| Formula | Theory | Remark | Result |
|---|---|---|---|
| gas-phase reaction Sn(C5Me5)2 → Sn(C5Me5) + C5Me5 | PBE0-D3(BJ) | not checked against measurements | reaction entropy at 298 K and 1 bar 190 J/(mol K) |
| the gas-phase reaction Zn(C5Me5)2 → Zn(C5Me5) + C5Me5 | PBE0-D3(BJ) | not checked against measurements | reaction entropy at 298 K and 1 bar 179 J/(mol K) |
| protonolysis reaction Sn(CH₃)₃Cl(g) + HCl(g) → Sn(CH₃)₂Cl₂(g) + CH₄(g) | ωB97X-D3(BJ) | - | entropy of reaction at 298 K and 1 bar -6.4 J/(mol K); ΔZPE_rxn 8.7 kJ mol⁻¹ |
| gas-phase reaction SiCl₂(CH₃)(N(CH₃)₂) + HCl → SiCl₃N(CH₃)₂ + CH₄ | ωB97X-D3(BJ) | - | entropy of reaction at 298 K and 1 bar -8.5 J/(mol K); ΔZPE_rxn 6.9 kJ mol⁻¹ |
| the gas-phase ligand exchange MoO2(C2H5)Cl + Zn(C2H5)2 → MoO2(C2H5)2 + Zn(C2H5)Cl | ωB97X-D3(BJ) | - | entropy of reaction at 298 K and 1 bar -11.6 J/(mol K); ΔZPE_rxn 0.1 kJ mol⁻¹ |